GGA-PBEsol predicts that the (11-20) surface of BeCd3S2Te2 (R3m) (10.5 Å film) has an ionisation energy of 5.43 eV.
WC predicts that a (100)-oriented surface of tetragonal BeHg3S4 (beryllium mercury sulfide) (I-42m) (film thickness 14.0 Å) has an ionisation energy of 6.26 eV.
HSE predicts that a (101)-oriented surface of tetragonal CaCoF4 (calcium cobalt fluoride) (I4_1/a) (film thickness 9.4 Å) has an ionisation energy of 6.27 eV.
HSE gives a (110)-oriented surface of cubic SnPo (F-43m) (film thickness 7.6 Å) an ionisation energy of 4.58 eV.